AM05 predicts that Ga3ZnLu [#107] has a formation enthalpy of -0.31 eV/atom.
HSE06 predicts that RhIrMnTa [#47] (remark: doubtful: it relaxed to a cell whose proportions differ from the given one's by over 8%) has an average volume per atom of 15.0 A^3/atom.
HSE06 gives LaAuSn [P63mc] an average volume per atom of 26.1 A^3/atom.
HSE06+BSE gives AlKC2O6 [#148] a binding energy of the lowest Q = 0 exciton of 3.237 eV, a first bright exciton energy E_X of 5.990 eV and a RI at 589 nm (incl. excitons) of 1.683.
GFN1-xTB (tight binding) gives ordered Mo0.5W0.5Se3 [#12] a calculated VBM–CBM gap of 0.00 eV.
PBEsol predicts that TlHBr [#71] (remark: without LO-TO splitting) has an ω_max(Γ) of 4164 cm^-1.
GW (G₀W₀@r2SCAN) gives BaFeAsO6 [P312] (on the lattice of BaRuAsO6) a calculated VBM–CBM gap of 2.34 eV.
OFR2 predicts that Sr3SiO [#74] has a harmonic average of the effective mass of holes over crystal directions of 0.129 m_0.
MACE-MPA-0 (machine-learned potential) gives PbSi6C2Ge5 [#160] a lowest ω_opt(Γ) (< 0 if imaginary) of 28.08 cm^-1.
PBEsol gives AgCs2As [#63] (+4.5% isotropic strain within the (001) plane) a strain energy of 12.87 meV atom⁻¹ and an average in-plane normal stress (+ tensile, − compressive) of 1.184 GPa.
HSE06 predicts that Rb2V2BrCl5 [Amm2] (remark: not the ground state; doubtful: the run may have ended in a false, metastable or unconverged electronic or spin state) has a calculated VBM–CBM gap of 0.00 eV.
PBEsol predicts that ZnHg2MgTe4 [#156] has a formation enthalpy of -0.35 eV/atom.